First-principles data

Sn₃Sb₂As (I4/mmm, No. 139), neutral Sb monovacancy, 30 atoms per supercell, pure elements as reference by r2SCAN => E_form 0.9 eV
Ti₃ZnCN (P-3m1, No. 164), neutral Zn antisite on the Ti site (next to 3 N), 48 atoms per supercell, pure elements as reference by PBEsol => E_form 2.4 eV
SrCaAl₄O₈ (Imm2, No. 44), neutral O monovacancy (site 2 of 3), 42 atoms per supercell, pure elements as reference by SevenNet-l3i5 (machine-learned potential) => E_form 6.2 eV
Bi₂Se₃ (R-3c, No. 167), neutral interstitial Se, supercell size: 30 atoms, chemical potential limit: Se-rich by HSE06 (remark: doubtful: it includes the strain energy of another functional's geometry) => E_form 0.8 eV